Simulation summary

compound, case, functional, remark, result
a-SiO2 functionalized with OH at 4.1 groups/nm², "Hf atom (in HfI2; bonded to 2 I, and to 2 O of the surface) of the adsorbed product of the step O-H* + O-HfI3* → (O)2HfI2* + HI (earlier: HfI4 binds at O-H and loses I as HI), coverage 0.69 per nm²", r²SCAN ΔSCF on r²SCAN+rVV10 geometries, "not checked against measurements; one small patch, and a learned potential made the glass; the surface is metastable, as it has a lower form; the product may have lower forms; less sure for a transition metal in a compound", "Hf 4f7/2 binding energy shift relative to Hf bonded to 4 I in gas-phase HfI4 -0.39 eV; Hf 4f7/2 binding-energy shift excluding final-state relaxation, relative to Hf coordinated to 4 I in gaseous HfI4 -0.37 eV; final-state component ΔE_final of the Hf 4f7/2 shift from Hf bonded to 4 I in HfI4 gas -0.02 eV"
a-InGaZnO4 functionalized with OH at 6.9 groups/nm², "Hf atom (bonded to 4 Cl, and to 2 O of the surface) of intact adsorbed HfCl4, coverage 0.86 per nm²", HSE06 ΔSCF on r²SCAN+rVV10 geometries, "not checked against measurements; one small patch, and a learned potential made the glass; the surface is metastable, as it has a lower form; a bond of the surface opens; less sure for a transition metal in a compound", Hf 4f7/2 binding energy shift relative to Hf bonded to 4 Cl in gas-phase HfCl4 -2.97 eV
hydroxylated m-HfO2(001) slab with 7.6 bridge-bonded OH per nm² of surface, "Hf atom (in C9H24HfN3; bonded to 3 N, and to 3 O of the surface) of the adsorbed product of the step O-H* + Hf(NEtMe)4 → O-Hf(NEtMe)3* + HNEtMe, coverage 0.95 per nm²", r²SCAN ΔSCF on r²SCAN+rVV10 geometries, not checked against measurements; the product may have lower forms; less sure for a transition metal in a compound, ΔBE(Hf 4f7/2) vs. Hf bonded to 4 N in Hf(NEtMe)4(g) 0.51 eV; initial-state part of the Hf 4f7/2 shift (relative to Hf bonded to 4 N in gaseous Hf(NEtMe)4) 1.33 eV; final-state (screening) part of the Hf 4f7/2 shift (relative to Hf bonded to 4 N in gaseous Hf(NEtMe)4) -0.82 eV
(0001)-oriented α-Al2O3 with its surface hydroxylated to 15.3 bridging OH per nm², "Hf atom (in Br3Hf; bonded to 3 Br, and to 3 O of the surface) of the adsorbed product of the step O-H* + HfBr4 → O-HfBr3* + HBr, coverage 0.73 per nm²", r²SCAN ΔSCF on r²SCAN+rVV10 geometries, not checked against measurements; the product may have lower forms; less sure for a transition metal in a compound, "Hf 4f7/2 binding energy shift relative to Hf bonded to 4 Br in gas-phase HfBr4 -2.85 eV; Hf 4f7/2 binding-energy shift excluding final-state relaxation, relative to Hf coordinated to 4 Br in gaseous HfBr4 -2.15 eV; final-state component ΔE_final of the Hf 4f7/2 shift from Hf bonded to 4 Br in HfBr4 gas -0.70 eV"